crystal, case, theory, remark, ¹⁷O quadrupole coupling constant (C_Q) [MHz]
amorphous InGaZnO4 (cooled at 3 K/ps), "O atom (bonded to 1 In and 2 Ga; 3.58 Å from the defect) at interstitial H (charge -1; as H on metal; nearest metals Ga at 1.7 Å, Zn at 1.9 Å, Ga at 2.4 Å, Ga at 2.6 Å and Ga at 3.2 Å)", HSE06 on r2SCAN geometries, such values missed their lab check; a learned potential made the glass; usually not the lowest form at this charge, 6.12